Computed values

We ran ωB97M-V/SMD//B3LYP-D4 on aqueous Sn-O scission with HCl as the etching species (SnF3-OSn(OH)3 cluster for SnO2) (with 3 extra waters treated explicitly, 1 mol L⁻¹ preassembled etchant, metal first coordinates the incoming group) (remark: this method missed its lab check; the change with temperature is unreliable; the metal has fewer neighbors than in many solids, so may react far more easily than its film; the metal may hold too few waters; ωB97M-V's barriers on metals are below measured ones; forms with a further bridge, which can be much lower, were left out) and found that its free energy of activation ΔG_act (80 °C, max. rise from reactants or any prior minimum) is 67.8 kJ mol⁻¹ and its log10 of the reaction rate per bond in 1/s from the Eyring equation at 80 °C with the preassociated etchant complex at 1 M is 2.8.

We ran ωB97M-V/SMD//B3LYP-D4 on Si–O bond cleavage in Si(OSiH3)(OH)F-OSiH3 (SiO2 cluster model) by HF with HCl in aqueous solution (3 extra explicit H2O, [preassociated etchant] = 1 M, associative mechanism) (remark: this method missed its lab check; the change with temperature is unreliable) and found that its free energy of activation ΔG_act (80 °C, max. rise from reactants or any prior minimum) is 58.0 kJ mol⁻¹ and its log10 of the reaction rate per bond in 1/s from the Eyring equation at 80 °C with the preassociated etchant complex at 1 M is 4.3.

When the cleavage of the silicon–chlorine bond by aqueous F⁻ on a halogen-etched silicon surface modeled as a Si(SiH3)3–Cl cluster (extra explicit waters: 4, etchant: 1 M, mechanism: associative) is calculated with ωB97M-V/SMD//B3LYP-D4 (remark: this method missed its lab check; the change with temperature is unreliable; rough, as its top isn't a saddle), the free energy of activation ΔG_act (80 °C, max. rise from reactants or any prior minimum) is 37.0 kJ mol⁻¹ and the per-bond log10 TST rate (rate in s⁻¹) for 1 M etchant at T = 80 °C is 7.4.

When Si–Si bond breaking by HF attack on Si(OH)3-SiF3 in water (cluster model for Si) (extra explicit waters: 3, etchant: 1 M, mechanism: associative) is calculated with ωB97M-V/SMD//B3LYP-D4 (remark: this method missed its lab check; the change with temperature is unreliable), the free energy of activation ΔG_act (80 °C, max. rise from reactants or any prior minimum) is 44.7 kJ mol⁻¹ and the per-bond log10 TST rate (rate in s⁻¹) for 1 M etchant at T = 80 °C is 6.3.

We ran ωB97M-V/SMD//B3LYP-D4 on the breaking of the germanium-germanium bond in Ge(GeH3)(OH)2-GeH3 (a molecular model of germanium) by the HF2⁻ ion in water (cluster-continuum, 1 added explicit waters, etchant at 1 M, addition–elimination via an adduct) (remark: this method missed its lab check; the change with temperature is unreliable; with so few waters the barrier may be far off; ωB97M-V's barriers for Ge and SiGe are far above those from measured etch rates) and found that its free energy of activation ΔG_act (80 °C, max. rise from reactants or any prior minimum) is 121.7 kJ mol⁻¹ and its per-bond log10 TST rate (rate in s⁻¹) for 1 M etchant at T = 80 °C is -5.1.

We ran ωB97M-V/SMD//B3LYP-D4 on aqueous Cd-Te scission with HBr as the etching species (Cd(OH)(H2O)2-TeH cluster for CdTe) (with 3 extra waters treated explicitly, 1 mol L⁻¹ preassembled etchant, metal first coordinates the incoming group) (remark: this method missed its lab check; the change with temperature is unreliable; the metal has fewer neighbors than in many solids, so may react far more easily than its film; the metal may hold too few waters; ωB97M-V's barriers on metals are below measured ones) and found that its free energy of activation ΔG_act (80 °C, max. rise from reactants or any prior minimum) is 48.3 kJ mol⁻¹ and its log10 of the reaction rate per bond in 1/s from the Eyring equation at 80 °C with the preassociated etchant complex at 1 M is 5.7.

We ran ωB97M-V/SMD//B3LYP-D4 on Ge(OH)3–OGe(OH)3 + H3O⁺(aq) (Ge–O acid hydrolysis, GeO2 cluster model) (extra explicit waters: 2, etchant: 1 M, mechanism: associative) (remark: this method missed its lab check; the change with temperature is unreliable; probably too high, as the hydronium must stay beside the bond) and found that its free energy of activation ΔG_act (80 °C, max. rise from reactants or any prior minimum) is 51.0 kJ mol⁻¹, its per-bond log10 TST rate (rate in s⁻¹) for 1 M etchant at T = 80 °C is 5.3, its free energy of activation ΔG_act (160 °C, max. rise from reactants or any prior minimum) is 67.3 kJ mol⁻¹ and its per-bond log10 TST rate (rate in s⁻¹) for 1 M etchant at T = 160 °C is 4.8.

When the aqueous cleavage of the Si-Si bond of Si(OH)2-Si on an edge of a ten-atom cage cut from silicon and capped with H, as on a (100) face (a cluster model of silicon) by HF2⁻ with NH4⁺ (3 further explicit waters, etchant at 1 mol/L, its parts already together, associative path) is calculated with ωB97M-V/SMD//B3LYP-D4 (remark: this method missed its lab check; the change with temperature is unreliable), the free energy of activation ΔG_act (80 °C, max. rise from reactants or any prior minimum) is 60.2 kJ mol⁻¹ and the log10 of the reaction rate per bond in 1/s from the Eyring equation at 80 °C with the preassociated etchant complex at 1 M is 4.0.

We ran ωB97M-V/SMD//B3LYP-D4 on the aqueous oxidation of the Si-Ge bond of SiH2(OH)-GeH3 (a cluster model of SiGe) by H2SO5 (3 further explicit waters, etchant at 1 mol/L, its parts already together, multistep oxidation) (remark: this method missed its lab check; the change with temperature is unreliable; a lower path may exist; ωB97M-V's barriers for Ge and SiGe are far above those from measured etch rates) and found that its free energy of activation ΔG_act (80 °C, max. rise from reactants or any prior minimum) is 101.3 kJ mol⁻¹, its log10 of the reaction rate per bond in 1/s from the Eyring equation at 80 °C with the preassociated etchant complex at 1 M is -2.1, its free energy of activation ΔG_act (130 °C, max. rise from reactants or any prior minimum) is 110.6 kJ mol⁻¹ and its log10 of the reaction rate per bond in 1/s from the Eyring equation at 130 °C with the preassociated etchant complex at 1 M is -1.4.

We ran ωB97M-V/SMD//B3LYP-D4 on the aqueous cleavage of the W-O bond of WO2(OH)-OWO2OH (a cluster model of WO3) by OH⁻ (6 further explicit waters, etchant at 1 mol/L, hydrolysis) (remark: this method missed its lab check; the change with temperature is unreliable; the metal has fewer neighbors than in many solids, so may react far more easily than its film; the metal may hold too few waters; ωB97M-V's barriers on metals are below measured ones; forms with a further bridge, which can be much lower, were left out) and found that its free energy of activation ΔG_act (80 °C, max. rise from reactants or any prior minimum) is 37.0 kJ mol⁻¹ and its per-bond log10 TST rate (rate in s⁻¹) for 1 M etchant at T = 80 °C is 7.4.

When the aqueous cleavage of the Si-Si bond of SiH3-SiH3 (a cluster model of silicon) by F⁻ (no extra explicit H2O, [etchant] = 1 M, associative mechanism) is calculated with ωB97M-V/SMD//B3LYP-D4 (remark: this method missed its lab check; the change with temperature is unreliable; rough, as its top isn't a saddle; with so few waters the barrier may be far off), the free energy of activation ΔG_act (80 °C, max. rise from reactants or any prior minimum) is 32.4 kJ mol⁻¹ and the per-bond log10 TST rate (rate in s⁻¹) for 1 M etchant at T = 80 °C is 8.1.

We ran ωB97M-V/SMD//B3LYP-D4 on Zn-S bond breaking by OH⁻(aq) in ZnS modeled as a Zn(OH)(H2O)2-SH cluster (3 additional explicit water molecules, 1 M etchant, hydrolysis) (remark: this method missed its lab check; the change with temperature is unreliable; the metal has fewer neighbors than in many solids, so may react far more easily than its film; the metal may hold too few waters; ωB97M-V's barriers on metals are below measured ones) and found that its free energy of activation ΔG_act (80 °C, max. rise from reactants or any prior minimum) is 59.4 kJ mol⁻¹ and its per-bond log10 TST rate (rate in s⁻¹) for 1 M etchant at T = 80 °C is 4.1.